At the rSCAN level, AlIn2GaP4 in P-42m (remark: doubtful: it includes the strain energy of another functional's geometry) shows an energy of mixing from In3GaP4 and Al3GaP4 in the P-43m structure of 8.508 meV/atom.
According to PET-MAD-S 1.6 (machine-learned potential), cubic HgCsCl₃ has a shear modulus (Hill average) of 13.87 GPa, a Young's modulus (Hill average) of 36.26 GPa, an elastic constant C11 of 52.58 GPa, an elastic constant C12 of 20.84 GPa, an elastic constant C44 of 12.67 GPa and a Poisson's ratio (Hill average) of 0.308.